DFT results

monoclinic Fe2(C2O4)(HPO4)2·4H2O (P21/c, #14) / r2SCAN + spin-orbit coupling / magnetocrystalline anisotropy constant 0.051 MJ/m³ / magnetic anisotropy ΔE 0.048 meV per magnetic atom
amorphous silicon-nitrogen-oxygen (40 at.% Si, 40 at.% N and 20 at.% O), Ba replacing Si (Ba_Si) / HSE06 (remark: this method failed its lab check in oxides; a learned potential made the glass; the carrier often lies away from the defect) / std. dev. of the 0/-2 charge transition level (above VBM, over sites) 0.68 eV
UO2Cl2 (Pnma), at 300 K / r²SCAN / frequency below which phonons contribute 50% of κL in 100 nm grains 51 1/cm / frequency below which phonons contribute 90% of κL in 100 nm grains 252 1/cm
MnPd8Au2 (C2/m) / r2SCAN + spin-orbit coupling / magnetocrystalline anisotropy constant 0.26 MJ/m³ / magnetic anisotropy ΔE 0.28 meV per magnetic atom / μ₀H_K 1.5 T
zircon-type ScVO4 (I41/amd), neutral O vacancy, O-rich / r²SCAN / ΔEf 5.4 eV
Ti4Au2Zn5 (P2/m), 197Au Mössbauer spectrum / r²SCAN / Mössbauer quadrupole splitting of gold 1.95 mm/s / electric field gradient Vzz at Au 17.1 ×10²¹ V/m² / asymmetry parameter η of the Au EFG tensor 0.67
orthorhombic AsMnV (Pnma, #62) / r2SCAN + spin-orbit coupling / magnetocrystalline anisotropy constant 0.26 MJ/m³ / magnetic anisotropy ΔE 0.035 meV per magnetic atom / μ₀H_K 2.4 T / magnetic hardness parameter κ 2.15 / upper limit of the energy product 14 kJ/m³
tetragonal CaCuFS (P4/nmm, #129), Mn replacing Cu (Mn_Cu), in the growth that favours it most / r2SCAN with HSE06 band edges / formation energy at the VBM for charge state +1 -0.10 eV
orthorhombic AuCu3Pd2 (Cmmm, #65) / r²SCAN / electric field gradient Vzz at Au 12.2 ×10²¹ V/m² / asymmetry parameter η of the Au EFG tensor 0.07
orthorhombic phosphorus pentoxide (Fdd2, #43), at 600 K / r²SCAN / phonon frequency at which cumulative κ_lat reaches 50% of the total 140 1/cm / phonon frequency at which cumulative κ_lat reaches 90% of the total 496 1/cm
amorphous aluminum-nitrogen (50 at.% Al and 50 at.% N), Ir replacing Al (Ir_Al), mean over sites / HSE06 (remark: this method failed its lab check in oxides; a learned potential made the glass) / (-/2-) charge transition level above the VBM 2.32 eV / (-/2-) charge transition level below the CBM 1.19 eV / (0/2-) charge transition level above the VBM 2.21 eV / (0/2-) charge transition level below the CBM 1.31 eV
CrRh5Ir2 (I4/mmm) / r²SCAN / size of the Cr NMR quadrupolar coupling CQ 0.164 MHz / max. NQR freq. (Cr) 0.082 MHz / electric field gradient Vzz at Ir 1.59 ×10²¹ V/m² / asymmetry parameter η of the Ir EFG tensor 0.00
triclinic Au2K2S4Sn (P-1, #2) / r2SCAN + spin-orbit coupling / intrinsic conductivity normalised by the relaxation time τ at 900 K 2.1e-05 ×10¹⁸ per Ω m s
rhombohedral Fe4GaRu8Si3 (R-3m, #166) / r2SCAN + spin-orbit coupling / magnetocrystalline anisotropy constant 0.20 MJ/m³
amorphous Co73Zr20Cr7 / r²SCAN (remark: a learned potential made the glass; the density missed its lab check) / mean coordination by solid-angle shells 12.300 / mean bond length by solid-angle shells 2.652 Å
tetragonal ordered Mg0.5Zn0.5Au (P4/mmm, #123) / r²SCAN / electric field gradient Vzz at Au -5.24 ×10²¹ V/m² / asymmetry parameter η of the Au EFG tensor 0.84